the third transition state in the aqueous cleavage of the Si-C bond of SiF3-C≡CH (a cluster model of a low-k film, as made or after a plasma) by water, 3 further explicit waters, in pure water, associative path; at this point: Si-C breaks and 2 H transfers | B3LYP-D4/C-PCM | Si–C(leaving group) distance: 2.221 Å | magnitude of the imaginary frequency ν‡: 1055 cm^-1
reaction of surface-bound C6H6 with one oxygen adatom to yield an adsorbed CCHCHCHCHCH ring and adsorbed OH on the (100) face of rhodium | rev-vdW-DF2 (remark: this method missed its lab check) | energy barrier measured from the isolated adsorbed reactants: 1.27 eV
Mg-Hf codoped zincblende Al0.75Sc0.25N with 2.08% and 2.08% of the cations replaced, respectively, stress-free, Al34Sc12HfMgN48 SQS supercell, one configuration | DFT-PBEsol (remark: not checked against measurements) | energy relative to the wurtzite-type (B4) structure: 102.9 meV per formula unit
bcc W Σ3 (112)[1-10] symmetric tilt grain boundary containing Ag solute, one solute per 0.74 nm² of boundary area | RPBE (remark: only its sign in r2SCAN was checked against measurements) | effect of solute on work of separation, per solute atom, Rice-Wang (positive = cohesion-enhancing, negative = embrittling), without solute rearrangement to other surface sites: -1.80 eV
MgZnO2 (Pmc21) with Zr on 6.25% of the Mg sites (1.3×10²¹ cm⁻³), ordered alloy, periodic array of neutral dopants, at the undoped r2SCAN lattice, no spin-orbit coupling | LAK on r²SCAN geometries (remark: not checked against measurements) | ΔEV on doping (host-core aligned): -0.076 eV | VBM spectral weight: 89 % | Zr contribution to the valence band maximum: 0.1 % | change in CBM energy due to doping, with the host atom cores as reference: -0.101 eV | conduction-band-edge spectral weight after doping: 98 % | percentage contribution of zirconium to the conduction band minimum (CBM): 1.6 %
TiN(100) after 5.6 per nm² N-to-3 F replacements on the bare surface, recoil ejection of TiF from the surface, kick away from the surface along its normal, on TiF as a whole, 1 Ti-N and 3 Ti-F anchoring bonds, Ti 0.74 Å below the topmost atom, 0.71 nm² cell, 0 K | r²SCAN molecular dynamics (remark: not checked against measurements; the threshold for a recoil of one of its atoms alone could be quite different) | recoil energy at the ejection threshold: 9.15 eV | threshold recoil energy as a multiple of the removal energy without relaxation: 1.08
titanium silicon carbide in P6_3/mmc, hydrogen trapped by the carbon vacancy, nearest neighbors of H: 6 Ti | DFT-r2SCAN (remark: not checked against measurements) | binding energy of interstitial hydrogen to the vacancy excluding ZPE (positive for attraction): 1.26 eV | interstitial H–vacancy binding energy including zero-point energy (positive = attractive): 1.24 eV
gas-phase ion-pair formation e⁻ + AlMe2(CH2Ph) → AlMe2⁺ + CH2Ph⁻ + e⁻ | CCSD(T)//ωB97X-D3(BJ) (remark: not checked against measurements) | 0 K thermochemical threshold energy: 8.36 eV